Computed values

crystal  space group  system  functional  remark  result  observed
tetragonal YLuTa2O8  I-4, tetragonal  -  r²SCAN  -  formation energy -3.6 eV/atom  -
rhombohedral CaIr2RhAl4  R-3m, rhombohedral  (10-10) slab, 6.1 Å thin film  r²SCAN  -  work function 3.0 eV  -
Sr2Ca2Mg  I4/mmm  (100) surface, 8.3 Å film  mBEEF  doubtful: it includes the strain energy of another functional's geometry  surface energy 0.5 J/m2  -
cubic LaYAgAl  F-43m, cubic  (110) slab, 10.4 Å thin film  r²SCAN  -  work function 3.2 eV  -
orthorhombic MnAu14Ge  Amm2, orthorhombic  neutral Au vacancy defect (Vac_Au) (site 6 of 7), 32-atom simulation cell  GGA-PBEsol  -  density of states within about 0.4 eV of the Fermi level 0.384 states/eV per atom; spin polarisation near the Fermi level -13.43 %; net spin moment of the cell 8.106 μB; largest spin moment on one atom 4.052 μB  -
cubic CaYAgAl  F-43m, cubic  neutral Ag vacancy defect (Vac_Ag), 32-atom simulation cell  GGA-PBEsol  -  density of states within about 0.4 eV of the Fermi level 0.639 states/eV per atom  -
monoclinic Ca2NbN3  C2/c, monoclinic  -  LDA  -  hole mass (harmonic mean over directions) 0.542 m_e  -
rhombohedral Ir2PdNi  R-3m, rhombohedral  -  vdW-DF-cx  -  density of states within about 0.2 eV of the Fermi level 1.349 states/eV per atom; mean Fermi velocity 3.614 10⁵ m/s  -
α-diiron trioxide  R-3c, rhombohedral  -  AM05  -  density of states within about 0.2 eV of the Fermi level 1.273 states/eV per atom; spin polarisation near the Fermi level -17.59 %; largest spin moment on one atom 3.255 μB  ordered moment 5 μB (α, corundum, for Fe)
cubic Rb2NbCl6  Fm-3m, cubic  Br atom occupying a Cl lattice site (Br_Cl), 1/24 substitution  r²SCAN  -  substitution energy 0.4 eV  -
RbKCu2H4  F-43m  -  AM05  -  highest zone-centre vibration of the computed cell 1740 cm⁻¹; Poisson's ratio (Hill average) 0.253; longitudinal speed of sound in a polycrystal 4.275 km/s; transverse speed of sound in a polycrystal 2.458 km/s; elastic Debye temperature 335.8 K  -
TaNb3S8  Immm  -  PET-OMAD-S (machine-learned potential)  doubtful: the cell and its end members may not have kept one structure  energy of mixing from NbS2 and TaS2 in the P42/mnm structure -2.789 meV/atom  -
monoclinic Sr4MgZnSb3As  Cm, monoclinic  -  M06-SX  -  calculated band gap 1.3 eV  -
trigonal Sr3Ti2AlO9  P-3m1, trigonal  -  HISS  -  density of states within about 0.4 eV of the Fermi level 0.299 states/eV per atom  -
tetragonal MgZr2In  I4/mmm, tetragonal  -  GGA-PBEsol  without LO-TO splitting  highest zone-center phonon frequency 279 cm-1  -
tetragonal Zr2ZnAl  I4/mmm, tetragonal  (100) slab, 10.7 Å thin film  LDA  -  work function 3.5 eV  -